Simulation summary

Calculations on NiSn$_{8}$Sb (C222) with DFT (PBEsol) (remark: doubtful) yield a density of states N(E) averaged over approximately E$_{F}$ ± 0.2 eV of 0.517 states/eV per atom.
With DFT (PBE), we obtain for Co$_{4}$InBi (P-6m2) a density of states N(E) averaged over approximately E$_{F}$ ± 0.2 eV of 1.690 states/eV per atom, a spin polarization near the Fermi level of -66.32 % and a largest atomic spin magnetic moment of 1.436 μB.
Calculations on Ni$_{2}$Ga$_{3}$ (P-3m1) with DFT-LDA yield a density of states N(E) averaged over approximately E$_{F}$ ± 0.2 eV of 0.284 states/eV per atom.
With PBE+D3(BJ), we obtain for AuBiNF (P3m1) a density of states N(E) averaged over approximately E$_{F}$ ± 0.2 eV of 0.426 states/eV per atom and an average band velocity magnitude at E$_{F}$ of 5.790 10⁵ m/s.
Calculations on Ir$_{2}$B$_{3}$ (C2/m) (+1.5% [001] uniaxial strain, lateral dimensions fixed) with DFT (PBE) yield a density of states N(E) averaged over approximately E$_{F}$ ± 0.2 eV of 0.321 states/eV per atom.
Calculations on Hf$_{2}$AgCd (P4mm) with PW91 yield a density of states N(E) averaged over approximately E$_{F}$ ± 0.2 eV of 0.388 states/eV per atom and an average band velocity magnitude at E$_{F}$ of 5.285 10⁵ m/s.
With DFT (PBEsol), we obtain for bismuth iron oxide (R3c) (biaxial ε$_{∥}$ = +1.5%, (0001) plane) (remark: not the ground state) a density of states N(E) averaged over approximately E$_{F}$ ± 0.2 eV of 0.622 states/eV per atom, a spin polarization near the Fermi level of -59.85 %, a largest atomic spin magnetic moment of 2.888 μB, a ΔE vs. the undeformed cell of 3.808 meV per atom and an avg. in-plane stress (+ = tension) of 3.748 GPa. Experimentally, unstrained BiFeO3 (R3c) has an ordered moment of 3.75 μB (for Fe).
Calculations on TaWC$_{2}$ (P4/mmm) (biaxial ε$_{∥}$ = +1.2%, (100) plane) with r2SCAN meta-GGA yield a density of states N(E) averaged over approximately E$_{F}$ ± 0.2 eV of 0.397 states/eV per atom, an average band velocity magnitude at E$_{F}$ of 8.432 10⁵ m/s and an avg. in-plane stress (+ = tension) of 7.613 GPa.
Calculations on Pt2CuAl5 (Pm) (+3% biaxial strain in the (010) plane, other dimensions held) with DFT (PBEsol) yield a density of states N(E) averaged over approximately E$_{F}$ ± 0.2 eV of 0.307 states/eV per atom, a ΔE vs. the undeformed cell of 22.96 meV per atom and an avg. in-plane stress (+ = tension) of 7.861 GPa.
With DFT-LDA, we obtain for NbW (Cmmm) a density of states N(E) averaged over approximately E$_{F}$ ± 0.2 eV of 0.567 states/eV per atom, an average band velocity magnitude at E$_{F}$ of 8.203 10⁵ m/s, a Hill shear modulus of 92.61 GPa and a polycrystalline Young's modulus (Hill) of 249.3 GPa.
Calculations on B2 PdLi with DFT-LDA yield a density of states N(E) averaged over approximately E$_{F}$ ± 0.2 eV of 0.356 states/eV per atom and an average band velocity magnitude at E$_{F}$ of 7.396 10⁵ m/s.
Calculations on PdNiSi$_{2}$ (P2$_{1}$/m) (biaxial ε$_{∥}$ = +0.5%, (001) plane) with DFT (PBEsol) yield a density of states N(E) averaged over approximately E$_{F}$ ± 0.2 eV of 0.318 states/eV per atom, a ΔE vs. the undeformed cell of 0.390 meV per atom and an avg. in-plane stress (+ = tension) of 1.111 GPa.